r2SCAN gives Li2GeIrO6 (Pnn2) a density of 6.34 g/cm³, an energy above competing phases of 49 meV/atom and a cohesive energy of 4.64 eV/atom. PBE gives Pb₂(SO₄)(S₂O₃) (Cm, #8) a density of 4.71 g/cm³, an energy above competing phases of 70 meV/atom and a cohesive energy of 4.29 eV/atom. PBE gives Li₂ZnGe₃ (P6₃mc, #186) a density of 4.63 g/cm³, an energy above competing phases of 18 meV/atom, a cohesive energy of 2.80 eV/atom and a states at Fermi level of 0.184 per eV per atom. r2SCAN+U gives Cs₄Mn₃F₁₂ (Cmmm, #65) a density of 4.59 g/cm³ and an energy above competing phases of 8 meV/atom. r2SCAN+rVV10 predicts that TlAgZn₂Te₄ (I4̄2m, #121) has a density of 6.35 g/cm³, an energy above competing phases of 49 meV/atom and a cohesive energy of 2.67 eV/atom. r2SCAN+rVV10 gives PtRh₂O₄ (R3̄m, #166) a density of 9.61 g/cm³, an energy above competing phases of 113 meV/atom, a cohesive energy of 4.91 eV/atom and a states at Fermi level of 0.55 per eV per atom. r2SCAN predicts that Cr₂V₃Se₆ (P3̄1m, #162) has a density of 5.75 g/cm³ and a cohesive energy of 4.24 eV/atom. r2SCAN+rVV10 gives ScTeI (Pmmn) a density of 4.93 g/cm³, an energy above competing phases of 5 meV/atom and a cohesive energy of 4.16 eV/atom.